DFT results

Crystal & Symmetry & System & Method & Remark & Result \\
\hline
CdInF5 & C2/c & - & DFT (r2SCAN) & - & shear modulus 22 GPa; Young's modulus (Y) 60 GPa \\
CaMgO2 & R-3m & - & DFT (r2SCAN) & - & volume per atom 11.5 Å^3/atom \\
K$_{2}$Te$_{3}$Zr & P2$_{1}$/c, monoclinic & - & DFT (r2SCAN) & - & net spin moment 0.00 μ_B/atom \\
Pb$_{3}$Se$_{4}$Tl & Cmmm, orthorhombic & (201)-oriented surface & r2SCAN+rVV10 & - & work function Φ 4.67 eV \\
Ag$_{2}$Ba$_{2}$Se$_{3}$ & C2/m, monoclinic & - & hybrid DFT (HSE06) & - & computed band gap 2.05 eV \\
AsCu$_{2}$O$_{7}$V & Cm, monoclinic & - & r2SCAN+U+rVV10 & - & maximum local magnetic moment 0.72 μB; magnetisation μ$_{0M}$ 0.00 T; magnetic energy difference ΔE = E$_{other}$ − E$_{FM}$ (lowest-energy other order) -6 meV per magnetic atom \\
BPt$_{2}$Y & P6$_{2}$22, hexagonal & (11$\bar{2}$1)-oriented surface & DFT (r2SCAN) & - & γ$_{surf}$ 1.75 J/m² \\
tetragonal O$_{4}$SrW & - & (001)-oriented surface & DFT (r2SCAN) & - & E$_{vac}$ − E$_{VBM}$ 7.51 eV \\
ilmenite-type MgO$_{3}$Sn & R$\bar{3}$, rhombohedral & antimony-on-tin substitution & r2SCAN, against HSE06's band edges & - & E$_{C}$ − E$_{D}$ 0.67 eV; deepest defect level measured from the nearest band edge 0.67 eV \\
Br$_{4}$NaSb & C2/c, monoclinic & (13$\bar{1}$)-oriented surface & r2SCAN+rVV10 & perhaps lowered by a distortion & γ$_{surf}$ 0.18 J/m² \\
CFe$_{2}$SiTh & Cmcm, orthorhombic & - & DFT (r2SCAN) & - & formation energy -0.43 eV per atom \\
CaO$_{4}$Ru & I4$_{1}$/a, tetragonal & - & DFT (r2SCAN) & - & mass density 4.41 g/cm^3; formation energy with respect to competing phases 25 meV/atom; atomisation energy per atom 5.07 eV per atom \\